First-principles data

## TiSi2 in Cmcm, K on Si's site, the lowest of the inequivalent sites, rich limits set by the pure elements or spontaneous vacancies, ignoring other compounds
RPBE on r2SCAN geometries results
remark: not checked against measurements
K impurity formation energy in the Ti-rich limit, referenced to bulk K: 4.77 eV
K impurity formation energy in the Si-rich limit, referenced to bulk K: 5.46 eV

## SiCl₄ on NiSi₂(111) with Si termination and an Ni precoverage of 15.6 per nm², 1.15 nm² cell
rev-vdW-DF2 results
q_ads (Bader): -0.05 e
adsorption-induced work function change: -0.77 eV
largest harmonic frequency of the adsorbed species: 579 1/cm

## clean Co(0001) surface, surface Co atom (bonded to 9 Co, and to N of the adsorbate; 0.2 Å above the adsorbate-free surface's top heavy atom; one of 3 alike) beside adsorbed atomic N, coverage 1.19 per nm²
RPBE ΔSCF on r2SCAN+rVV10 geometries results
remark: its calibration, in a metal, may not carry over; about the mean of a spin-split line
Co 2p3/2 core-level binding energy relative to EF (calibrated against one experimental peak): 778.34 eV

## C in Fd-3m, Al on C's site next to a vacancy of C, charge -1, spin 1, about D3d symmetry, nucleus: Al with 6 C at 2.02 Å, part of the defect, 2.02 Å from the atom with the most spin
HSE06 results
remark: the isotropic part lacks core polarization
isotropic hyperfine parameter a for ²⁷Al: -84.1 MHz
b(²⁷Al) = (A∥ − A_iso)/2: 1.62 MHz